First-principles data

theta-Al2O3, Si_Al–Si_Al pair, charge -1, spin 1/2, on the Al site with 4 O at a mean 1.77 Å and the Al site with 6 O at a mean 1.93 Å, about Cs symmetry, nucleus: Al with 6 O at 1.84 to 1.98 Å, 3.23 Å from the atom with the most spin, mean of 2 alike | DD-PBE0 on HSE06 geometries (remark: this charge is never the stable one; the isotropic part lacks core polarization) | ²⁷Al Fermi contact coupling A_iso 39.5 MHz | ²⁷Al anisotropic hyperfine constant b (A∥ = a + 2b) 2.62 MHz
wurtzite AlN [P63mc], Li on Al's site next to Zn on Al's site, charge 0, spin 3/2, about Cs symmetry, nucleus: Al with 4 N at 1.86 to 1.89 Å, 3.82 Å from the atom with the most spin, mean of 2 alike | PBEsol on HSE06 geometries (remark: the isotropic part lacks core polarization) | ²⁷Al Fermi contact coupling A_iso -7.19 MHz | ²⁷Al anisotropic hyperfine constant b (A∥ = a + 2b) 0.58 MHz